Calculations on the aqueous [Co(NH$_{2}$OH)(H$_{2}$O)$_{5}$]²⁺ ion (octahedral, quartet, ligand bound by 1 O on N, protonated at amine N; ligand, in any protonation state: hydroxylamine) with B3LYP-D4/C-PCM with no outer waters yield a highest harmonic wavenumber of 3829 cm-1.
Calculations on the aqueous [Fe(C$_{2}$H$_{8}$N$_{2}$)(H$_{2}$O)$_{4}$]²⁺ ion (octahedral, quintet, ligand bound by 2 amine N; ligand, in any protonation state: ethylenediamine) with B3LYP-D4/C-PCM with no outer waters yield a highest harmonic wavenumber of 3835 cm-1.
With B3LYP-D4/C-PCM with no outer waters, we obtain for aqueous [Si(C2H4NO2)(OH)3] (trigonal bipyramidal, singlet, ligand bound by 1 amine N and 1 carboxyl O; ligand, in any protonation state: glycinate) a highest harmonic wavenumber of 3822 cm-1.
Calculations on [Zr(C$_{2}$F$_{3}$O$_{2}$)(OH)$_{3}$(H$_{2}$O)$_{2}$](aq) (distorted octahedral, singlet, ligand bound by 1 carboxyl O; ligand, in any protonation state: trifluoroacetate) with B3LYP-D4/C-PCM with no outer waters yield a highest harmonic wavenumber of 3838 cm-1.
With B3LYP-D4/C-PCM with no outer waters, we obtain for the aqueous [MoO$_{3}$Cl]⁻ ion (singlet, tetrahedral structure) a highest harmonic wavenumber of 962 cm-1.
With B3LYP-D4/C-PCM with no outer waters, we obtain for the aqueous [ZrCl(OH)$_{4}$(H$_{2}$O)]⁻ ion (dist. oct., spin mult. 1) a highest harmonic wavenumber of 3839 cm-1.
With B3LYP-D4/C-PCM with no outer waters, we obtain for [Ge(C$_{3}$H$_{2}$O$_{4}$)$_{2}$(H$_{2}$O)$_{2}$](aq) (octahedral, singlet, ligand bound by 4 carboxyl O; ligand, in any protonation state: malonate) a highest harmonic wavenumber of 3759 cm-1.
With B3LYP-D4/C-PCM with no outer waters, we obtain for the aqueous [In(C$_{7}$H$_{6}$N$_{2}$)(OH)(H$_{2}$O)$_{4}$]²⁺ ion (octahedral, singlet, ligand bound by 1 ring N, protonated at ring N; ligand, in any protonation state: benzimidazole) a highest harmonic wavenumber of 3812 cm-1.
With B3LYP-D4/C-PCM with no outer waters, we obtain for the aqueous [Ru(C$_{3}$H$_{2}$O$_{4}$)$_{2}$(H$_{2}$O)$_{2}$]⁻ ion (octahedral, doublet, ligand bound by 4 carboxyl O; ligand, in any protonation state: malonate) a highest harmonic wavenumber of 3795 cm-1.
With B3LYP-D4/C-PCM with no outer waters, we obtain for the aqueous [Co(C$_{3}$H$_{3}$N$_{2}$)(H$_{2}$O)$_{5}$]²⁺ ion (octahedral, quintet, ligand bound by 1 ring N; ligand, in any protonation state: imidazole) (remark: a ligand is largely a radical, so the oxidation state is only formal) a highest harmonic wavenumber of 3830 cm-1.
With B3LYP-D4/C-PCM with no outer waters, we obtain for aqueous [SbF2(OH)2]⁻ (seesaw, singlet) a highest harmonic wavenumber of 3767 cm-1.
With B3LYP-D4/C-PCM with no outer waters, we obtain for aqueous [Ru(C2H3N3)(OH)(H2O)4]²⁺ (octahedral, doublet, ligand bound by 1 ring N, protonated at ring N; ligand, in any protonation state: 1,2,4-triazole) a highest harmonic wavenumber of 3803 cm-1.
Calculations on the aqueous [RuF(OH)$_{4}$(H$_{2}$O)]²⁻ ion (octahedral, one unpaired electron) with B3LYP-D4/C-PCM with no outer waters yield a highest harmonic wavenumber of 3810 cm-1.
With B3LYP-D4/C-PCM with no outer waters, we obtain for the aqueous [Ru(C$_{3}$H$_{4}$N$_{2}$)(H$_{2}$O)$_{5}$]²⁺ ion (octahedral, singlet, ligand bound by 1 ring N, protonated at ring N; ligand, in any protonation state: pyrazole) a highest harmonic wavenumber of 3808 cm-1.
Calculations on the aqueous [Ga(OH)(H$_{2}$O)$_{5}$]²⁺ ion (octahedral, S = 0) with B3LYP-D4/C-PCM with no outer waters yield a highest harmonic wavenumber of 3814 cm-1.
With B3LYP-D4/C-PCM with no outer waters, we obtain for the aqueous [Ir(OH)$_{5}$(H$_{2}$O)]⁻ ion (octahedral, one unpaired electron) a highest harmonic wavenumber of 3782 cm-1.